Computed values

- gas-phase reaction Pt(C5Me5)Me3 → PtMe3 + C5Me5: a collision-limit estimate on ωB97M(2)//PBE0-D3(BJ) (remark: not checked against measurements; far from the other functionals) log10 of an upper bound on the high-pressure rate constant in s⁻¹ (200 °C) -18.5, log10 of an upper bound on the high-pressure rate constant in s⁻¹ (300 °C) -11.6, log10 of an upper bound on the high-pressure rate constant in s⁻¹ (400 °C) -6.9
- Pt(111)-supported Sn4 cluster, before reaction with the surface: RPBE (remark: the same calculation in r2SCAN+rVV10 missed its lab check) energy of the heaped or upright form less the flat-lying form 2.15 eV
- reaction Si3H8* + F* -> SiH3SiH2SiH2* + HF* on silicon-terminated NbSi2(10-12) precovered with 16.3 F/nm², simulation cell of 1.53 nm² in the surface plane: harmonic transition-state theory on RPBE//rev-vdW-DF2 (remark: the surface itself rearranges; the layer rearranges into a lower form than its reference; it may split as it lands; the layer rearranges into a higher form than its reference, and a lower one may exist; the layer has a lower arrangement that the search missed; may include a further rebuilding of the surface) log10 of the forward rate constant in s⁻¹ (200 °C, per site at unit coverages) -8.0, log10 of the forward rate constant in s⁻¹ (300 °C, per site at unit coverages) -4.5, log10 of the forward rate constant in s⁻¹ (400 °C, per site at unit coverages) -2.0
- amorphous In-Ga-Zn oxide (In:Ga:Zn = 3:1:1), O atom (bonded to 3 In and 1 Ga; 3.02 Å from the defect) at interstitial H (charge -1; as a hydroxyl; nearest metals Ga at 2.5 Å, In at 2.7 Å, Ga at 2.7 Å, In at 2.9 Å and Ga at 3.1 Å): DFT-r2SCAN (remark: not checked against measurements; a learned potential made the glass; it may ionize in a larger cell; metals trap two of the electrons, and in HSE06 such forms are almost never as stable as charge +1; includes a lasting rearrangement of the glass; without the cell's charged background, about 0.2 eV higher per unit of positive charge; with the core hole its sign may differ) initial-state O 1s binding-energy shift (relative to its element's mean in the defect-free film) 0.14 eV, initial-state O 1s binding-energy shift (relative to the same atom without the defect) -0.32 eV
- amorphous In-Ga-Zn-O (In:Ga:Zn = 2:1:2), O atom (neighbours Ga at 1.84 Å (which has 4 O), Zn at 2.00 Å (4 O), Zn at 2.07 Å (3 O), Zn at 2.28 Å (4 O); 2.63 Å from the defect) at interstitial H (charge -1; as H on metal; nearest metals Zn at 1.7 Å, Zn at 1.7 Å, In at 3.2 Å, In at 3.2 Å and Zn at 3.5 Å): r²SCAN ΔSCF (remark: not checked against measurements; a learned potential made the glass; usually not the lowest form at this charge; without the cell's charged background, about 0.2 eV higher per unit of positive charge) core-level O 1s binding-energy shift (relative to its element's mean in the defect-free film) -0.40 eV
- amorphous In-Ga-Zn-O (In:Ga:Zn = 2:3:1), Ga atom (bonded to 4 O at 1.82 to 1.91 Å) (the lower in coupling of 2 such), no defects, quench #7: DFT-r2SCAN (remark: such values missed their lab check; a learned potential made the glass) quadrupole coupling C_Q of ⁷¹Ga -12.2 MHz, field-gradient asymmetry η 0.77
- an extra Mo atom in amorphous SiOₓ with x = 1.75, charge +1, mean over cells: HSE06 on r²SCAN geometries (remark: not checked against measurements; the glass is a bond-switching model) barrier to migrate 10 Å from its lowest site 1.04 eV
- bare AlSb(110), reaction AsH2C(CH3)3(g) → AsHC(CH3)3* + H* (dissociative adsorption; AsHC(CH3)3 goes to the Al atom and H to the Sb atom) at two bonded surface atoms (bare Al and bare Sb), 1.61 nm² slab cell: HSE06-D3(BJ)//r²SCAN+rVV10 (remark: r2SCAN+rVV10 missed its lab check on barriers) activation barrier (from the adsorbed state) 1.34 eV, transition-state energy (relative to the separated reactants) -0.08 eV, reverse barrier 0.75 eV
- the reaction Ti(N(CH3)2)2Cl2(g) + 4 Si2H6(g) → TiSi2(s) + 2 CH3NCH2(g) + 2 SiH3Cl(g) + 2 H2(g) + 4 SiH4(g): ωB97M(2) with measured sublimation enthalpies and rev-vdW-DF2's formation energy of the solid (remark: the same calculation in ωB97M-V missed its lab check) reaction enthalpy at 298 K 1.13 eV
- 4H-SiC (space group P63mc), Ta on C's site, 4H polytype, quasi-cubic (k) C site, charge +3, Ta relaxed off the site, like an interstitial beside a vacancy, no free-carrier scattering, 1e20 defects/cm³, averaged over directions: HSE06 (partly with r²SCAN force constants) + T-matrix and Boltzmann transport (remark: the same calculation in r2SCAN missed its lab check on dopants that give free carriers; from a small supercell, whose images affect the defect strongly) lattice thermal conductivity at 300 K (with only the defect's mass change) 139 W/(m K)
- gaseous SiCpMe, name: (cyclopentadienyl)(methyl)silicon: binary-encounter-Bethe (BEB) theory on G0W0 levels//ωB97X-D3(BJ) (remark: not checked against measurements) total electron-impact ionization cross section at 70 eV 19.5 Å², total electron-impact ionization cross section at 100 eV 18.6 Å², total electron-impact ionization cross section at 200 eV 14.2 Å², total electron-impact ionization cross section at 500 eV 8.14 Å², total electron-impact ionization cross section at 1000 eV 4.88 Å²
- an extra F atom in amorphous Ta50C25N25, in one cell, at the most stable site, with nearby atoms Ta 2.12, Ta 2.16, Ta 2.52 Å away, without zero-point energy: RPBE on rescaled r²SCAN geometries (remark: not checked against measurements; a site's energy may be too low, if the glass itself settled; a most stable site has a host atom moved to another place, and a lower one may have been missed; a learned potential made the glass) solution energy at the most stable site (per atom, from F2 gas) -3.54 eV